When Be₄CdTe₅ (beryllium cadmium telluride) (I4̄m2, #119) is calculated with HSE06, the calculated band gap is 2.53 eV.

When SbN₉ (R3̄, #148) (2 GPa) is calculated with HSE06+D3, the calculated band gap is 3.60 eV.

We ran PBEsol on InB3P3As (Cm) and found that its calculated band gap is 0.00 eV.

When Mg₂Al₂Se₅ (magnesium aluminum selenide) (P3̄m1, #164) (2 GPa) is calculated with HSE06+D3, the calculated band gap is 2.36 eV.

We ran HSE06 on the Fe-Pt-Co-Ni compound Fe₄Pt₆CoNi (P4/mmm, #123) and found that its calculated band gap is 0.00 eV.

When AlSeF (P1̄, #2) (using the AlTeF cell parameters) is calculated with LDA, the calculated band gap is 2.32 eV.

We ran r2SCAN on Ag8In3Sn (R3m) (on the lattice of Cu8In3Sn) and found that its calculated band gap is 0.00 eV.

We ran HSE12 on Ti₅Se₄ (titanium selenide) (I4/m, #87) (7.5 GPa) and found that its calculated band gap is 0.00 eV.

We ran rSCAN on ordered Mg₀.₇₅Zn₀.₂₅O (Pmmm, #47) (+2% biaxial (100) strain at constant perpendicular cell length) and found that its calculated band gap is 3.55 eV.

We ran r²SCAN+D3(BJ) on Sn₄Ta₄TeSe₃ (I4mm, #107) (-1% (001) biaxial strain) and found that its calculated band gap is 0.00 eV.

When Lu₂ScAlO₆ (lutetium scandium aluminum oxide) (C2/m, #12) (-3% [010] uniaxial strain) is calculated with DD-r²SCANH, the calculated band gap is 6.53 eV.

We ran WC on PbAgAsS₄ (I4̄, #82) and found that its calculated band gap is 1.42 eV.

When S (Fddd) at ambient pressure is measured, the band gap is 2.6 eV (300 K). We ran HSEsol on sulfur (Cmcm, #63) (1.5 GPa) and found that its calculated band gap is 1.69 eV.

When PdPt₂Sb₂ (palladium platinum antimonide) (R3̄m, #166) is calculated with PBEsol+DMFT, the calculated band gap is 0.00 eV.

When Sn₂PtS₃Se₃ (P3m1, #156) is calculated with LDA, the calculated band gap is 0.22 eV.

We ran HSE06 on W2CoPd2Si4 (P3m1) and found that its calculated band gap is 0.00 eV.